Task: estimate the r2SCAN meta-GGA result for Sc2AlN3 (space group I4/mmm) (+1.5% uniaxial strain along [001]) (remark: without LO-TO splitting).
Answer: top optical phonon 717 cm-1

Task: estimate the PET-OMAD-S+D3(BJ) (machine-learned potential) result for InSbSSe2 (space group P3m1) (remark: without LO-TO splitting).
Answer: top optical phonon 236 cm-1

Task: estimate the rVV10 result for phosphorus triiodide (PI3) (space group P-1) (remark: without LO-TO splitting).
Answer: top optical phonon 287 cm-1

Task: estimate the DFT (PBEsol) result for NbV2Mo3 (space group C2/m) (remark: without LO-TO splitting).
Answer: top optical phonon 278 cm-1

Task: estimate the B3LYP result for K2ZnGeCl6 (space group R3) (under biaxial strain of +3% in the (10-10) plane) (remark: without LO-TO splitting).
Answer: top optical phonon 333 cm-1

Task: estimate the DFT (PBEsol) result for Ge4MgSSe4 (space group R3m) (remark: without LO-TO splitting).
Answer: top optical phonon 266 cm-1

Task: estimate the HSE06 hybrid DFT result for BaCaIrAgN (space group Imma) (under biaxial strain of -0.5% in the (001) plane) (remark: without LO-TO splitting).
Answer: top optical phonon 856 cm-1

Q: What does r2SCAN meta-GGA give for TiRh2 (space group Cmmm) (remark: without LO-TO splitting)?
A: The top optical phonon is 278 cm-1.

Task: estimate the PET-OMAD-S (machine-learned potential) result for Mg4SnTe5 (space group Immm) (remark: without LO-TO splitting).
Answer: top optical phonon 222 cm-1

Task: estimate the DFT (PBEsol) result for Au4GeBi2S (space group I-42m) (lattice parameters set to In4GeBi2S values) (remark: without LO-TO splitting).
Answer: top optical phonon 158 cm-1

Q: What does PET-MAD-S 1.6+D3(BJ) (machine-learned potential) give for Ba2HFBr2 (space group P-4m2) (remark: without LO-TO splitting)?
A: The top optical phonon is 821 cm-1.

Q: What does DFT (PBEsol) give for Ba2AuIn3 (space group Cm) (+3% (001) biaxial strain, out-of-plane dimension fixed) (remark: without LO-TO splitting)?
A: The top optical phonon is 123 cm-1.

Q: What does HSE06 hybrid DFT give for ScRhPtAu (space group Pmmm) (remark: without LO-TO splitting)?
A: The top optical phonon is 226 cm-1.

Task: estimate the PET-OMAD-S (machine-learned potential) result for LiCu2Si (space group Fm-3m) (at 5 GPa) (remark: without LO-TO splitting).
Answer: top optical phonon 466 cm-1

Task: estimate the DFT (PBEsol) result for BaMnCoP2 (space group I-4m2) (remark: without LO-TO splitting).
Answer: top optical phonon 435 cm-1

Q: What does PET-OMAD-S (machine-learned potential) give for TiMo2B4 (space group Immm) (remark: without LO-TO splitting)?
A: The top optical phonon is 828 cm-1.